First-principles data

[GFN1-xTB (tight binding)] trigonal ordered Sn0.25Si0.25Ge0.5 in P3m1, under uniaxial strain of +4.5% in the [1-100] direction, other dimensions fixed (remark: without LO-TO splitting): highest zone-center phonon frequency = 328 cm-1
[HSE06] tetragonal SrCuAsF in P4/nmm, [100]–[001] shear strain: +2.25% (remark: without LO-TO splitting): highest zone-center phonon frequency = 284 cm-1
[PBEsol] tetragonal ZrTi2N3 in P4/nmm (remark: without LO-TO splitting): highest zone-center phonon frequency = 613 cm-1
[HSE06] La2Zn2AsSbO2 in P4mm, +0.8% biaxial strain in the (001) plane (remark: without LO-TO splitting): highest zone-center phonon frequency = 406 cm-1